Simulation summary

an N vacancy near the interface of SiO2 on GaN(1-100), 6.2 Å into the GaN from interface 1, at a site bonded to 4 Ga by HSE06 (remark: one site in one model; this method missed its lab check) → isotropic HFCC (69Ga) of the atom with the largest spin population, charge state +2 81.3 MHz